DFT results

Sn$_{2}$RhNiLa (#129), neutral vacant nickel site, 30-atom supercell, elemental reference states by DFT (PBEsol) -> defect formation energy 0.84 eV
Sc$_{8}$Te (#189), neutral vacant scandium site (11-fold site), in the scandium-rich limit, using a cell of 27 atoms by r²SCAN+D3(BJ)-ATM+SOC (remark: doubtful: it includes the strain energy of another functional's geometry) -> defect formation energy 2.14 eV
Si$_{9}$C (#82), neutral vacant silicon site (site 1 of 3), in the silicon-rich limit, using a cell of 30 atoms by mBEEF (remark: doubtful: it includes the strain energy of another functional's geometry) -> defect formation energy 3.95 eV
Zr$_{2}$Y$_{3}$N$_{4}$ (#164), neutral vacant nitrogen site (site 1 of 2), 36-atom supercell, elemental reference states by DFT (PBEsol) -> defect formation energy 4.13 eV
PrBi2O4I (P4/mmm), neutral I vacancy, 32-atom cell, from the pure elements by DFT (PBEsol) -> defect formation energy 2.60 eV
ScNi6P4 (P-6m2), neutral Ni vacancy (11-fold site), 33-atom cell, from the pure elements by r2SCAN meta-GGA -> defect formation energy 1.09 eV
Rb2PdBr4Cl2 (I4/mmm), neutral Pd-on-Br antisite, 36-atom cell, from the pure elements by SevenNet-l3i5 (machine-learned potential) -> defect formation energy -0.26 eV
BaIr (R-3m), neutral Ir vacancy, 28-atom cell, Ba-rich by DFT (PBEsol) (remark: doubtful) -> defect formation energy 1.01 eV
GaZn$_{2}$CuSe$_{4}$ (#160), neutral zinc-on-copper antisite, 32-atom supercell, elemental reference states by PET-MAD-S 1.6 (machine-learned potential) -> defect formation energy -1.01 eV
GaMg$_{2}$ (#155), neutral interstitial boron, in the gallium-rich limit, using a cell of 24 atoms by HSE06 hybrid DFT (remark: doubtful: it includes the strain energy of another functional's geometry) -> defect formation energy 1.48 eV
AlCrZnS$_{4}$ (#74), neutral aluminum-on-zinc antisite, 28-atom supercell, elemental reference states by r²SCAN+rVV10 -> defect formation energy 0.03 eV
Mo$_{5}$Ti$_{5}$Ge$_{3}$Si$_{3}$ (#8), neutral molybdenum-on-titanium antisite (next to 3 Ge, 1 Mo and 2 Si), 32-atom supercell, elemental reference states by DFT (PBEsol) -> defect formation energy 1.22 eV